compound  space group  system  method  remark  result
TaN (tantalum mononitride)  P6̄2m  calcium diffusion by exchange with a vacancy, replacing tantalum, with a tantalum-site vacancy as its partner  r2SCAN  not checked against measurements; activation energies built on it missed their lab check  migration energy in the (001) plane 3.73 eV; upper limit on the migration energy for diffusion in all three dimensions 4.14 eV; maximum saddle-point energy of the dopant-moving jumps, with the lowest dopant–vacancy pair as zero 1.54 eV
MoP (molybdenum phosphide)  P6̄m2  osmium diffusion by exchange with a vacancy, replacing molybdenum, with a molybdenum-site vacancy as its partner  r2SCAN  not checked against measurements; a structure wasn't relaxed in its final electronic state; activation energies built on it missed their lab check  migration energy in the (001) plane 3.95 eV; upper limit on the migration energy for diffusion in all three dimensions 5.54 eV; maximum saddle-point energy of the dopant-moving jumps, with the lowest dopant–vacancy pair as zero 3.14 eV
RuTi  Pm3̄m  palladium diffusion by exchange with a vacancy, replacing titanium, with a titanium-site vacancy as its partner  optB86b-vdW on r²SCAN geometries  not checked against measurements; an upper bound; activation energies built on it missed their lab check  migration barrier in all three dimensions 2.55 eV; maximum saddle-point energy of the dopant-moving jumps, with the lowest dopant–vacancy pair as zero 2.55 eV
diffusion of the pair of substitutional Ge and a vacancy on Al sites in bulk CsCl-type IrAl  -  -  r2SCAN  not checked against measurements  migration barrier Em 2.62 eV
wurtzite BeO  P63mc  Au migration by the interstitial mechanism, path: the lowest for long-range travel within one plane, charge +1  PBEsol  not checked against measurements  diffusion barrier 1.13 eV
RuSi (ruthenium monosilicide)  Pm3̄m  diffusion of interstitial osmium  optB86b-vdW on r²SCAN geometries  not checked against measurements  migration barrier in all three dimensions 0.81 eV; transition-state solution energy of Os, highest saddle, vs. elemental bulk Os 8.25 eV; ΔE (true interstitial − most stable form, on a host atom's site) 0.23 eV; migration barrier for purely interstitial diffusion, without occupying a host lattice site 0.58 eV
θ-aluminum oxide  C2/m  diffusion of interstitial zinc, path: the lowest for long-range travel along one line, charge 0  PBEsol  not checked against measurements  diffusion barrier 0.49 eV
Mo₂C (dimolybdenum carbide)  Pbcn  diffusion of interstitial indium, setting with a shortest and b longest  PBEsol on r²SCAN geometries  not checked against measurements  migration barrier Em (∥ [001]) 0.55 eV; migration barrier in all three dimensions 1.82 eV; transition-state solution energy of In, highest saddle, vs. elemental bulk In 8.33 eV
diffusion of the pair of substitutional Cl and a vacancy on Al sites along the Σ5 (310)[001] symmetric tilt grain boundary in L12 Al3Sc  -  -  PBEsol  not checked against measurements  [001] migration barrier 1.38 eV
diffusion of the pair of substitutional Cl and a vacancy on Si sites along the coincidence interface of Si-terminated NiSi2(111) with Ti-terminated TiN(111)  -  domain-matched at 7:12 surface unit cells, 10.9° twist, TiN carrying strains of -2.8% and -2.8%  PBEsol  the same calculation in r2SCAN missed its lab check; an idealized interface  [1̄01] migration barrier 2.30 eV; [12̄1] migration barrier 2.30 eV; lowest activation energy for migration along the boundary minus that in the bulk 0.70 eV; migration barrier in the easiest direction minus the bulk's, plus the segregation energy -0.19 eV
RuAl (ruthenium aluminide)  Pm3̄m  iridium diffusion by exchange with a vacancy, replacing ruthenium, with a ruthenium-site vacancy as its partner  optB86b-vdW on r²SCAN geometries  not checked against measurements; activation energies built on it missed their lab check  migration barrier in all three dimensions 2.52 eV; maximum saddle-point energy of the dopant-moving jumps, with the lowest dopant–vacancy pair as zero 2.52 eV
RhSi (rhodium silicide)  Pnma  diffusion of interstitial chromium, c > a > b  PBEsol on r²SCAN geometries  not checked against measurements  migration barrier Em (∥ [010]) 1.04 eV; migration energy in the (100) plane 1.32 eV; migration barrier in all three dimensions 1.68 eV; transition-state solution energy of Cr, highest saddle, vs. elemental bulk Cr 4.51 eV
ZrC (zirconium monocarbide)  Fm3̄m  diffusion of interstitial platinum  optB86b-vdW on r²SCAN geometries  not checked against measurements  migration barrier in all three dimensions 2.55 eV; transition-state solution energy of Pt, highest saddle, vs. elemental bulk Pt 8.48 eV; ΔE (true interstitial − most stable form, on a host atom's site) 2.24 eV; migration barrier for purely interstitial diffusion, without occupying a host lattice site 0.30 eV
diffusion of the interstitial Cu along the Σ5 (001) twist grain boundary in rock-salt TiN  -  -  RPBE  not checked against measurements  [310] migration barrier 4.76 eV; [1̄30] migration barrier 4.76 eV; lowest activation energy for migration along the boundary minus that in the bulk 3.69 eV; migration barrier in the easiest direction minus the bulk's, plus the segregation energy -3.12 eV
MoC (molybdenum monocarbide)  P6̄m2  gallium diffusion by exchange with a vacancy, replacing carbon, with a carbon-site vacancy as its partner  r2SCAN  not checked against measurements; activation energies built on it missed their lab check  migration energy in the (001) plane 2.42 eV; upper limit on the migration energy for diffusion in all three dimensions 4.95 eV; maximum saddle-point energy of the dopant-moving jumps, with the lowest dopant–vacancy pair as zero 1.63 eV
IrSi (iridium monosilicide)  Pnma  diffusion of interstitial tantalum, c > a > b  optB86b-vdW on r²SCAN geometries  not checked against measurements  migration barrier Em (∥ [010]) 1.53 eV; migration energy in the (100) plane 1.80 eV; migration barrier in all three dimensions 1.94 eV; transition-state solution energy of Ta, highest saddle, vs. elemental bulk Ta 3.51 eV; ΔE (true interstitial − most stable form, on a host atom's site) 1.06 eV; migration barrier for purely interstitial diffusion, without occupying a host lattice site 0.88 eV